{"compound": "amorphous InGaZnO4", "system": "O atom (bonded to 2 In, 1 Ga and 1 Zn; 3.15 Å from the defect) at an O vacancy holding two H (charge +2; as one H on metal and a hydroxyl; the missing O was bonded to 3 In and 1 Ga; nearest metals In at 2.1 Å, In at 2.2 Å, Ga at 2.3 Å, In at 2.4 Å and Ga at 3.4 Å)", "method": "r2SCAN", "remark": "such values missed their lab check; a learned potential made the glass", "quadrupole coupling C_Q of ¹⁷O [MHz]": -1.47, "field-gradient asymmetry η": 0.54}
{"compound": "splitting of chemisorbed SiH2N(CH3)2 into adsorbed SiHN(CH3)2 and a hydrogen adatom on Si-terminated NbSi2(10-12)", "method": "rev-vdW-DF2", "remark": "this method missed its lab check", "activation barrier from the adsorbed reactant [eV]": 0.31}
{"compound": "adsorbed NO on Al-terminated θ-CuAl2(001)", "method": "RPBE//rev-vdW-DF2", "remark": "the same calculation in rev-vdW-DF2 missed its lab check on binding energies; some starts fell apart, so it may be short-lived", "harmonic free energy of adsorption at 10 Pa (200 °C) [eV]": -1.42, "harmonic free energy of adsorption at 10 Pa (300 °C) [eV]": -1.16, "harmonic free energy of adsorption at 10 Pa (400 °C) [eV]": -0.90}
{"compound": "wurtzite-type AlN with chromium substituted on 50% of the cation sites", "system": "zero stress, one Al24Cr24N48 SQS supercell, coherent switching path through the planar layered-hexagonal structure", "method": "r2SCAN+rVV10", "remark": "not checked against measurements; an electronic state is unsure; a structure has almost no gap, so the k-mesh may be too coarse; the path passes a structure below both polar states", "switching barrier [meV per formula unit]": 5.1}